| crystal | space group | theory | result | measured |
|---|---|---|---|---|
| Tl2PdCl4 | P4/mmm | r²SCAN, of the electrons alone, at long wavelengths | double refraction 0.083; refractive index (RI) 1.953 | - |
| CuC4N3 | P21, No. 4 | r²SCAN, of the electrons alone | double refraction 0.797; refractive index (RI) 1.982 | - |
| NaHgBS3 | P-6c2, No. 188 | r²SCAN, of the electrons alone | double refraction 0.721; refractive index (RI) 2.231 | - |
| Lu2AgCuTe4 | P-4, No. 81 | r²SCAN, of the electrons alone, at long wavelengths | double refraction 0.149; refractive index (RI) 3.215 | - |
| K2TeS2 | Imm2, No. 44 | r²SCAN, of the electrons alone, at long wavelengths | double refraction 0.813; refractive index (RI) 2.249 | - |
| Rb3TaO4 | P-1, No. 2 | r²SCAN, of the electrons alone, at long wavelengths | double refraction 0.012; refractive index (RI) 1.618 | - |
| Ca3Ru(CN)4 | R3m, No. 160 | r²SCAN, of the electrons alone, at long wavelengths | double refraction 0.384; refractive index (RI) 2.273 | - |
| TlAcTe2 | R-3m | r²SCAN, of the electrons alone, at long wavelengths | double refraction 0.011; refractive index (RI) 2.777 | - |
| NbSe2I2 | C2/m, No. 12 | r²SCAN, of the electrons alone | double refraction 0.559; refractive index (RI) 2.611 | - |
| RaPb2Cl6 | P-3m1 | r²SCAN, of the electrons alone | double refraction 0.024; refractive index (RI) 1.926 | - |
| CsBi2ClF6 | Amm2, No. 38 | r²SCAN, of the electrons alone, at long wavelengths | double refraction 0.084; refractive index (RI) 1.773 | - |
| LiBiSe2 | Fdd2 | r²SCAN, of the electrons alone, at long wavelengths | double refraction 1.640; refractive index (RI) 4.433 | - |
| Mo2O6·H2O | R3, No. 146 | r²SCAN, of the electrons alone, at long wavelengths | double refraction 0.286; refractive index (RI) 2.037 | - |
| Cs2NaGaP2 | Ibam, No. 72 | r²SCAN, of the electrons alone, at long wavelengths | double refraction 0.379 | - |
| NaGaTe2 | I4/mcm, No. 140 | r²SCAN, of the electrons alone, at long wavelengths | double refraction 0.480; refractive index (RI) 2.891 | - |
| Na4HgSb2 | R-3m, No. 166 | r²SCAN, of the electrons alone, at long wavelengths | double refraction 0.779; refractive index (RI) 2.510 | - |
| LaZnAsTe | R3m, No. 160 | r²SCAN, of the electrons alone, at long wavelengths | double refraction 0.295; refractive index (RI) 3.482 | - |
| NaWO2N | P212121, No. 19 | r²SCAN, of the electrons alone, at long wavelengths | double refraction 0.178; refractive index (RI) 2.601 | - |
| RbScSe2 | R-3m | r²SCAN, of the electrons alone | double refraction 0.387; refractive index (RI) 2.404 | - |
| CdZn2PBr3 | Pm, No. 6 | r²SCAN, of the electrons alone, at long wavelengths | double refraction 0.054; refractive index (RI) 2.148 | - |
| c-boron monophosphide | - | HSE06, of the electrons alone, at long wavelengths | double refraction 0.000; refractive index (RI) 2.890 | refractive index 3 (at 632.8 nm, 298 K, Brewster angle) |
| LiTaO2 | P63/mmc | HSE06, of the electrons alone, at long wavelengths | double refraction 1.133; refractive index (RI) 2.673 | - |
| CsLu(CO3)2 | I-4m2, No. 119 | HSE06, of the electrons alone, at long wavelengths | double refraction 0.009; refractive index (RI) 1.519 | - |
| Na2SrSnSe4 | Fmm2, No. 42 | r²SCAN, of the electrons alone, at long wavelengths | double refraction 0.015; refractive index (RI) 2.360 | - |
| K3BAs2 | C2/c, No. 15 | r²SCAN, of the electrons alone, at long wavelengths | double refraction 0.537; refractive index (RI) 2.084 | - |
| PbLa2S4 | I-42d | r²SCAN, of the electrons alone, at long wavelengths | double refraction 0.047; refractive index (RI) 2.902 | - |
| lead pyrotantalate (Pb2Ta2O7) | Ima2, No. 46 | HSE06, of the electrons alone, at long wavelengths | double refraction 0.027; refractive index (RI) 2.306 | - |
| LiSrSb | Pnma, No. 62 | r²SCAN, of the electrons alone, at long wavelengths | double refraction 0.049; refractive index (RI) 2.922 | - |
| NaTl2TaTe4 | I-42m | r²SCAN, of the electrons alone | double refraction 0.324; refractive index (RI) 2.958 | - |
| TlTaI2Cl6 | P-1 | r²SCAN, of the electrons alone, at long wavelengths | double refraction 0.363; refractive index (RI) 2.085 | - |
| SbS2 | C2/m, No. 12 | r²SCAN, of the electrons alone, at long wavelengths | double refraction 1.033; refractive index (RI) 2.880 | - |
| GePSeS2 | P21/c | r²SCAN, of the electrons alone, at long wavelengths | double refraction 0.328; refractive index (RI) 2.685 | - |